First-principles data

- OH-terminated α-cristobalite SiO2(101) (single silanols, 4.9 OH/nm²), 1.63 nm² surface unit cell: HSE06-D3(BJ)//r2SCAN+rVV10 E_HOMO − E_vac of the slab -9.17 eV, slab CBM vs. vacuum -1.40 eV
- (100) silicon with a 2×1 dimer reconstruction and every dimer atom singly Cl-terminated, etch step (*Si)2(*SiCl)Si• + NF3(g) → (*Si)2(*SiCl)SiF + NF2(g) (the dangling bond taking F from NF3), 1.18 nm² supercell: r2SCAN+rVV10 (remark: its k-points omit Γ, so the gap may be too wide) energy of the highest occupied state of the initial slab, referenced to vacuum -6.07 eV, energy of the lowest unoccupied state of the initial slab, referenced to vacuum -4.94 eV, vacuum-aligned highest occupied level of the product slab, free of gaseous products -6.27 eV